melt-quenched amorphous InGaZnO₄ (quench rate 3 K/ps), O atom (neighbours Zn at 1.98 Å (which has 4 O), In at 2.08 Å (5 O), In at 2.13 Å (5 O), In at 2.54 Å (4 O); 3.09 Å from the defect) at an O vacancy (charge 0; the missing O was bonded to 3 In; nearest metals In at 1.9 Å, In at 2.0 Å, In at 2.1 Å, Zn at 2.9 Å and Ga at 3.4 Å) | LAK on r2SCAN geometries (remark: such values missed their lab check; a learned potential made the glass) | ¹⁷O NMR quadrupolar coupling parameter C_Q -2.59 MHz | quadrupole asymmetry parameter η 0.57
beta-Si3N4 [P63/m], interstitial Si, charge -1, spin 1/2, about Cs symmetry, nucleus: Si with 4 N at 1.72 to 1.80 Å, 2.84 Å from the atom with the most spin, mean of 2 alike | r2SCAN on HSE06 geometries (remark: the isotropic part lacks core polarization) | ²⁹Si a_iso -6.94 MHz | anisotropic ²⁹Si hyperfine constant b (A∥ = a + 2b) -0.43 MHz
freestanding (011)-oriented HfO₂ thin film 6 cation layers thick, cut from the ferroelectric orthorhombic Pca2_1 phase, polarization along c, per 37 Å² cell: 3 H₂O on each side, 1 H⁺ removed from the positive side and added to the negative side | r2SCAN+rVV10 (remark: not checked against measurements) | mean Bader charge of H2O bound to no cations (at the polarization's negative face) 0.00 e | average cation–H₂O bond length for 1-fold coordinated H₂O on the negative polar surface 2.24 Å | mean q_Bader of H₂O bound to 1 cation (P− surface) 0.02 e
zinc-blende GaP [F-43m], interstitial Al | r2SCAN with HSE06 band edges (remark: a lower state may be missing; the guest may have taken a host atom's site) | ε(+1/−1) − E_v 2.14 eV | E_c − ε(+1/−1) 0.12 eV
SiH2 adsorbed on Ru(0001), with a quarter layer of O in hcp hollows (2×2), coverage 0.99 per nm², intact | r2SCAN+rVV10 (remark: a bond of the surface opens) | adsorbate net charge from Bader analysis 1.12 e | change in work function on adsorption (ΔΦ) 0.07 eV
an O vacancy with added NH near the interface of amorphous HfO2 on amorphous In2O3, 5.4 Å into the amorphous HfO2 from interface 1 | r2SCAN (remark: one site in one model; a metastable level in HSE06; the passivant doesn't stay bonded at the defect; a nearby site is lower; a lower state of another sort isn't counted; includes a wider rearrangement of the stack; the same calculation in HSE06 missed its lab check) | trap energy E_T − E_V for the +3/+2 transition, with respect to the a-In₂O₃ valence band 0.56 eV | trap energy E_T − E_V for the +2/+1 transition, with respect to the a-In₂O₃ valence band 0.96 eV
H-covered Mo₃Si(110) surface with Si termination (atomic H adlayer), surface cell area 1.35 nm² | rev-vdW-DF2 (remark: lies above a mixture of thinner and denser layers in rev-vdW-DF2) | work function at a coverage of 11.8 per nm² 4.84 eV | q_Bader per adsorbate (average, 11.8 nm⁻²) -0.41 e
α-cristobalite SiO2(101) with 4.9 single silanols per nm², C atom (in C16H36MgN4; bonded to 3 H and C; C-C 1.52 Å; one of 8 alike) of reacted bis(N,N'-diisopropylacetamidinato)magnesium (turned into C16H36MgN4 (with H2 from the slab, on O)), coverage 0.61 per nm² | HSE06 ΔSCF on r2SCAN+rVV10 geometries (remark: not checked against measurements; other products may be lower) | core-level C 1s binding-energy shift (relative to C bonded to 3 H and C in gaseous Mg(iPr-amd)2, 1.53 Å from its heavy neighbour) 0.53 eV
inward diffusion of H at the stepped Mo(321) surface, the most weakly bound atom of an adsorbed layer of 14.4 H atoms/nm² (8 per cell), with the others left on the surface, from its most stable site on the surface to that up to 2.15 Å deep, no tunneling | BEEF-vdW + harmonic transition-state theory on rescaled rev-vdW-DF2 geometries and vibrations (remark: not checked against measurements) | lg(k/s⁻¹) at 200 °C 3.4 | lg(k/s⁻¹) at 300 °C 5.1 | lg(k/s⁻¹) at 400 °C 6.3
WCl₅ adsorbed on silicon (100)-(2×1) terminated with one F per dimer atom, 0.85 intact molecules per nm² | RPBE-D3//r2SCAN+rVV10 (remark: not checked against measurements) | E_ads (negative for stable adsorption) -0.31 eV
a single W adatom on W(110) with Sn in a quarter of its top layer | transition-state theory on RPBE with r2SCAN+rVV10's prefactor (remark: not checked against measurements; the added element's arrangement is assumed; the prefactor is assumed, and may be tenfold off) | adatom-surface atom exchange rate per path at 25 °C 4.5e-19 s⁻¹ | adatom-surface atom exchange rate per path at 100 °C 6.6e-13 s⁻¹ | adatom-surface atom exchange rate per path at 250 °C 7.1e-06 s⁻¹ | adatom-surface atom exchange rate per path at 400 °C 0.056 s⁻¹
RuAl [Pm3̄m], random substitution of aluminum by ruthenium, 6.1 defects per 100 lattice sites, i.e. 12% of the Al sublattice, static lattice, directionally averaged | LDA + Kubo-Greenwood on PBEsol geometries (remark: not checked against measurements; run without spin, though such a defect may be magnetic) | residual resistivity ρ_0 53.0 μΩ cm | ratio of residual resistivity ρ_0 to defect content 8.6 μΩ cm per % of sites
aqueous conversion of [W(OH)3(H2O)3]⁺ (distorted octahedral, triplet) to [WO(OH)(H2O)4]⁺ (octahedral, singlet), any H2O consumed or released counted as liquid water | LC-ωPBE-D3(BJ)/SMD//B3LYP-D4 with no outer waters (remark: not checked against measurements) | standard Gibbs free energy change at 25 °C 46.4 kJ/mol
an isolated pair of neutral As and Te atoms, lowest electronic state found, spin-unrestricted | scalar-relativistic r2SCAN (remark: the basis may hold a barely bound electron too tightly) | net number of unpaired electrons at 0.4 Å 1
MoSi2 [I4/mmm], Sn on Si's site at the stacking fault on (110), with a shift of 1/4[1-11] | r2SCAN | Q_Bader(Sn), site nearest the fault plane 0.24 e | distance between tin and its closest atom, for Sn on the site nearest the fault plane 2.662 Å | Bader charge of Sn far from the fault 0.24 e | shortest interatomic distance to Sn at a site far from the fault 2.649 Å | relaxation volume far from the fault 9.4 Å3
SiH₂Cl₂ adsorbed on the bare (111) facet of Cu, 1.14 intact molecules per nm² | r2SCAN+rVV10 | shortest adsorbate–surface Si–Cu distance 2.30 Å | shortest adsorbate–surface H–Cu distance 1.61 Å | largest adsorption-induced change in Si-H bond length 0.209 Å | largest adsorption-induced change in Si-Cl bond length 0.029 Å
a-Al₂O₃ slab with 7.2 surface OH per nm², reaction C6H5FN* + H* → FC6H4NH2 at a full inhibitor layer of FC6H4NH2 (bound by FC6H4NH2 + OH* → C6H5NF* + H2O; 3.6 per nm²), 1.11 nm² supercell | transition-state theory on r2SCAN+rVV10 (remark: this method missed its lab check on layers' densities and losses; one patch of a glass that a learned potential made; the slab has a lower form) | lg(k_des/s⁻¹) for gaseous product desorption, T = 250 °C 8.5
Pt₂In₃ [P3̄m1], cell and coordinates from the r²SCAN meta-GGA | r2SCAN | ballistic conductance per unit area across the (0001) plane 0.310 ×10¹⁵ S/m² | ballistic conductance per unit area across the (101̄0) plane 0.447 ×10¹⁵ S/m² | ballistic conductance per unit area across the (112̄0) plane 0.437 ×10¹⁵ S/m² | ballistic conductance per unit area across the (101̄1) plane 0.415 ×10¹⁵ S/m²
pseudomorphic Cu/Os(0001) | rev-vdW-DF2 (remark: the same calculation in r2SCAN+rVV10 missed its lab check on wetting) | incremental formation energy per atom of layer 1 vs. unstrained bulk metal (negative values indicate wetting) -0.28 eV | ΔE per atom for adding monolayer 2 from unstrained bulk metal 0.03 eV | ΔE per atom for adding monolayer 3 from unstrained bulk metal 0.07 eV | surface energy change Δγ at 1 ML, with the film metal referenced to its bulk -0.69 J m⁻² | E_b per atom at 1 ML vs. free atoms (positive = bound) 3.88 eV | ΔE_bury per atom (first ML beneath one substrate layer) 1.12 eV
bare (100) face of TiN, surface Ti atom (bonded to 5 N, and to C of the adsorbate; level with the adsorbate-free surface's top heavy atom; one of 2 alike) beside intact adsorbed thiophene, adsorbed at an areal density of 0.86/nm² | PBEsol ΔSCF on r2SCAN+rVV10 geometries (remark: its lab check passed, but had no case like this) | E_B(Ti 2p3/2) − E_B(substrate Ti 2p3/2) 0.17 eV
gaseous SbH(NHMe)2, name: hydridobis(methylamido)antimony | ωB97X-D3(BJ) | E_ZPE 3.152 eV
NbP [I4₁md], unsupported 1.17-nm-thick nanosheet with (100) faces, made, thickness of 7 atomic planes | r2SCAN (remark: magnetic here, unlike the bulk, perhaps spuriously) | relaxed interlayer distance between layers 1 and 2 from the top 1.577 Å | relaxed interlayer distance between layers 2 and 3 from the top 1.701 Å | relaxed interlayer distance between layers 3 and 4 from the top 1.675 Å
C6* chain scission to 2 CCC* over Si-terminated NbSi₂(101̄2), chain-C6: a chain of bare carbon atoms | r2SCAN+rVV10//rev-vdW-DF2 (remark: the same calculation in rev-vdW-DF2 missed its lab check; the surface itself rearranges) | E_a from the adsorbed reactant 1.61 eV
amorphous In-Ga oxide (In:Ga = 1:1), O atom (bonded to 2 In and 2 Ga; 3.76 Å from the defect) at interstitial H (charge -1; as H on metal; nearest metals Ga at 1.6 Å, Ga at 2.5 Å, Ga at 2.5 Å, In at 2.9 Å and Ga at 3.2 Å) | r2SCAN (remark: such values missed their lab check; a learned potential made the glass; usually not the lowest form at this charge) | ¹⁷O NMR quadrupolar coupling parameter C_Q -1.91 MHz | quadrupole asymmetry parameter η 0.70